Simulation summary

crystal & space group & case & method & remark & result & observed \\
\hline
orthorhombic NiWO$_{4}$ (nickel tungstate) & Cmmm & nonmagnetic calculation & rev-vdW-DF2 & - & E − E(FM start) 184.6 meV per Ni atom & - \\
Ni3ISn2N & R3m & - & DFT-PBEsol & - & ΔE$_{f}$ -0.01 eV/atom & - \\
W2MoSi6 & C222 & +1% biaxial strain in the (100) plane & DFT-PBEsol & - & a-axis lattice constant 4.553 Å; unit-cell parameter b 8.013 Å; c-axis length 6.659 Å; density 8.641 g/cm³; nearest-neighbor distance averaged over all atoms 2.574 Å; smallest first-neighbour distance of molybdenum 2.582 Å & - \\
trigonal Fe$_{3}$Co$_{2}$Mn & P-3m1 & - & DFT (LDA) & - & cell volume per atom 10.4 Å³ per atom & - \\
nantokite (copper(I) chloride) & - & - & DFT-HSE06 & - & computed band gap 2.45 eV & band gap = 3.4 eV (direct) \\
orthorhombic Co$_{2}$PtPd & Pmmm & nonmagnetic calculation & DFT-PBE & - & cell volume per atom 13.0 Å³ per atom & - \\
Tl2MgZnH6 & Fm-3m & +2.4% biaxial strain in the (110) plane & DFT-PBE & doubtful & hole effective mass m$_{h}$* harmonically averaged over directions 0.667 mₑ & - \\
In2BPSb2 & P3m1 & - & DFT-PBE & - & density 5.313 g/cm³; nearest-neighbor distance averaged over all atoms 2.458 Å; a-axis lattice constant 4.186 Å; c-axis length 10.61 Å; average nearest-neighbor distance at the 4-coordinate B site 2.454 Å & - \\
tetragonal NaAgSe & P4/nmm & - & revPBE & - & cell volume per atom 23.6 Å³ per atom & - \\
cubic Cu$_{3}$Ga & Pm-3m & in the unit cell of Ni$_{3}$Ga & DFT-r2SCAN & without LO-TO splitting & maximum zone-center phonon frequency (no LO-TO splitting) 285 cm^-1 & - \\
rhombohedral ordered Mg$_{0.75}$Zn$_{0.25}$O & R-3m & - & DFT-PBEsol & - & a-axis lattice constant 2.992 Å; c-axis length 29.23 Å; density 4.447 g/cm³; nearest-neighbor distance averaged over all atoms 2.107 Å; shortest interatomic distance involving Zn 2.134 Å & - \\
tetragonal MoGeO$_{4}$ & I-4m2 & - & PET-OMAD-S (machine-learned potential) & - & Hill shear modulus 44.05 GPa; VRH-averaged elastic modulus E 120.9 GPa; C$_{11}$ 233.5 GPa; C$_{12}$ 116.8 GPa; C$_{13}$ 121.3 GPa; C$_{33}$ 233.0 GPa & - \\
Ga2TeS & R-3m & - & DFT-PBEsol & - & C$_{13}$ 51.29 GPa; C$_{33}$ 83.63 GPa; C$_{44}$ 24.10 GPa; VRH Poisson's ratio 0.352; longitudinal sound velocity v$_{l}$ (polycrystalline) 3.958 km/s; polycrystalline transverse sound velocity 1.890 km/s & - \\
monoclinic SrLa$_{2}$HfO$_{6}$ & P2$_{1}$/c & - & DFT (LDA) & - & a-axis lattice constant 5.761 Å; unit-cell parameter b 6.080 Å; c-axis length 10.11 Å; density 7.253 g/cm³; nearest-neighbor distance averaged over all atoms 2.151 Å; lattice angle β of the conventional cell 124.2 degrees & - \\
hexagonal Ba$_{2}$Hf$_{2}$P$_{3}$Cl$_{3}$ & P-6m2 & -4.5% biaxial strain in (0001), no Poisson relaxation & DFT-PBEsol & - & D(E) averaged from about 0.2 eV below to about 0.2 eV above E$_{F}$ 0.225 states/eV per atom; average in-plane stress (σ$_{xx}$ + σ$_{yy}$)/2 (tensile > 0) -4.897 GPa & - \\
rhombohedral ordered InGa$_{0.5}$Al$_{0.5}$O$_{3}$ & R3 & - & HSE06@PBE & doubtful: the step to a band edge, which was taken from another method's bands, may not hold here & computed band gap 3.77 eV & - \\